Calculated properties

r²SCAN (VASP, relaxed, arrangements: 3, test path: True) predicts that the interfacial Si hop in Si(001)/SiO2 at ε = -0.1% (model B, path O-Si⁴⁺-O around site 1, θ(Si-O-Si) = 123°, 150°) has an activation barrier Ea for the diffusion jump of 0.15 eV.